Calculated properties

otherwise clean Si(001)-2×1, with one Ge atom in the nearest like top site that isn't bonded to the site, reaction BH2* → BH* + H* (decomposition of an adsorbed fragment; the group's H moves to a surface Si atom that is three or more bonds from its site, and its B atom bonds to a surface Si atom that is two bonds from its site) at the two atoms of one dimer (Si-BH2 and Si-H), 2.36 nm² cell / transition-state theory on HSE06-D3(BJ)//r2SCAN+rVV10 (remark: r2SCAN+rVV10 missed its lab check on barriers; a bare dimer is flat rather than buckled in some state; a spin crossing wasn't calculated; a structure isn't fully relaxed; the surface rearranged as it relaxed) / log10 of k in 1/s for the activated step at a temperature of 400 °C -0.7 / log10 of k in 1/s for the activated step at a temperature of 600 °C 2.6 / log10 of k in 1/s for the activated step at a temperature of 800 °C 4.7 / log10 of k in 1/s for the activated step at a temperature of 1000 °C 6.1
H-passivated Si(111), reaction H* + H* → H2(g) (recombinative desorption) at two neighbouring top atoms (Si-H and Si-H), 1.15 nm² surface cell / transition-state theory on rev-vdW-DF2//r2SCAN+rVV10 (remark: r2SCAN+rVV10 missed its lab check on barriers) / log10 of k in 1/s for the activated step at a temperature of 400 °C -2.1 / log10 of k in 1/s for the activated step at a temperature of 600 °C 1.6 / log10 of k in 1/s for the activated step at a temperature of 800 °C 3.9 / log10 of k in 1/s for the activated step at a temperature of 1000 °C 5.5
non-crystalline SiO2 with 4.1 surface OH per nm², reaction O-H* + O-Si(nPr)Cl2* → (O)2Si(nPr)Cl* + HCl (later ligand exchange; following O-H* + Si(nPr)Cl3 → O-Si(nPr)Cl2* + HCl; the grafted Si is bonded to one O of the surface), 1.45 nm² surface cell / transition-state theory on RPBE//r2SCAN+rVV10 (remark: r2SCAN+rVV10 missed its lab check on barriers; a higher saddle may lie on the way; one patch of a glass that a learned potential made) / log10 of k in 1/s for the activated step at a temperature of 100 °C -5.5 / log10 of k in 1/s for the activated step at a temperature of 200 °C -1.9 / log10 of k in 1/s for the activated step at a temperature of 300 °C 0.4 / log10 of k in 1/s for the activated step at a temperature of 400 °C 2.1